Simulation summary

With B2GP-PLYP-D3(BJ)//ωB97X-D3(BJ), we obtain for the gas-phase dissociative electron attachment e⁻ + RuCpMe(CO) → RuCpMe⁻ + CO (remark: not checked against measurements; a ground state's spin is unsure; spin-contaminated) a 0 K thermochemical threshold energy of 1.81 eV. Calculations on Br atom elimination from WBr₆ upon gas-phase electron capture to leave the WBr₅⁻ anion with r²SCAN-D4//ωB97X-D3(BJ) (remark: not checked against measurements) yield a 0 K thermochemical threshold energy of -1.53 eV.